DFT results

formula  symmetry  functional  remark  result
LaPSe  P21/m  HSE06 hybrid DFT  -  calculated energy gap 0.91 eV
LaMg<sub>2</sub>In  No. 225  r2SCAN meta-GGA  -  magnetization M 0.00 μB per atom
Na<sub>5</sub>H(OH)<sub>4</sub>  No. 5  r2SCAN meta-GGA  without LO-TO splitting  top zone-centre optical mode 3692 1/cm
Tc<sub>6</sub>RuRh  No. 187  anisotropic Eliashberg theory in r²SCAN  -  anisotropic Migdal–Eliashberg critical temperature T<sub>c</sub> calculated with r²SCAN 8.1 K
NaCl-type NaH  -  rev-vdW-DF2  -  magnetization M 0.00 μB per atom
Li<sub>2</sub>PtSn  No. 216  r2SCAN meta-GGA  -  avg. imaginary dielectric constant from band-to-band transitions (800–2500 nm) 16.4; mean absorption cross section per unit volume of a small sphere in water at wavelengths from 700 to 1350 nm 1.8 μm² per μm³; mean absorption cross section per unit volume of a small sphere in water at wavelengths from 400 to 700 nm 47.7 μm² per μm³
CsBeH<sub>3</sub>  No. 62  HSE06 hybrid DFT  -  calculated minimum direct energy gap 5.29 eV
cubic Rb<sub>2</sub>AgSbCl<sub>6</sub>  -  HSE06 hybrid DFT  -  magnetization M 0.00 μB per atom
ScTa<sub>2</sub>C<sub>3</sub>  No. 164  GGA-PBEsol  -  electrical resistivity of a square nanowire 8 nm wide at 300 K 33.1 micro-ohm cm
HgIn  R-3m  GGA-PBEsol  -  formation energy per atom -0.04 eV/atom
Th2CuCH2  Immm  r2SCAN meta-GGA  -  formation energy per atom -0.39 eV/atom
TlTeO<sub>2</sub>F  No. 8  r²SCAN+rVV10  -  ρ 6.69 g/cc; decomposition energy ΔE<sub>d</sub> (compound minus competing phases) 110 meV/atom; cohesive energy per atom 3.61 eV/atom